Calculated properties

We ran DFT-r2SCAN on cleavage through a sheet of S on Ru sites in the (0001) plane of Ru (space group P63/mmc) (3.95 S per nm² or 1 per 4 primitive cells of the plane, neutral cell, cut between atomic planes 2.13 Å apart) (remark: this method missed its lab check) and found that its change in the relaxed work of separation per S atom (its segregation energy from the crystal to the new surface, negative if it embrittles) is -2.42 eV and its relative change in the relaxed work of separation (from the pure crystal's) is -26.7 %.
When cleavage along a (111) plane doped with S at Si sites in Si (space group #227) (1.95 S per nm² or 1 per 4 primitive cells of the plane, neutral cell, cut between atomic planes 2.36 Å apart) is calculated with HSE06 on r²SCAN geometries (remark: not checked against measurements; may depend on the slab's thickness; less certain, as the guest may lift the face's reconstruction), the change in the relaxed work of separation per S atom (its segregation energy from the crystal to the new surface, negative if it embrittles) is -2.01 eV, the relative change in the relaxed work of separation (from the pure crystal's) is -20.6 % and the relaxed work of separation (both faces together) is 2.43 J/m².
We ran PBEsol on rescaled r²SCAN geometries on cleavage along a (111) plane doped with S at Al sites in Al (space group #225) (3.63 S per nm² or 1 per 4 primitive cells of the plane, neutral cell, cut between atomic planes 2.30 Å apart) (remark: the same calculation in r2SCAN missed its lab check) and found that its change in the relaxed work of separation per S atom (its segregation energy from the crystal to the new surface, negative if it embrittles) is -1.26 eV and its relative change in the relaxed work of separation (from the pure crystal's) is -37.0 %.
When cleavage along a (111) plane doped with S at Cu sites in Cu (space group #225) (4.52 S per nm² or 1 per 4 primitive cells of the plane, neutral cell, cut between atomic planes 2.06 Å apart) is calculated with PBEsol on rescaled r²SCAN geometries (remark: the same calculation in r2SCAN missed its lab check), the change in the relaxed work of separation per S atom (its segregation energy from the crystal to the new surface, negative if it embrittles) is -1.33 eV and the relative change in the relaxed work of separation (from the pure crystal's) is -29.4 %.